DFT results

At the r²SCAN level, SiC [P21] shows an E_form of -0.23 eV/atom. Measurements on SiC (cubic, beta, F-43m) find a formation enthalpy of -65.3 kJ/mol (298.15 K).
At the HSE level, NdTbGaAlO6 [P-1] shows an E_form of -3.10 eV/atom.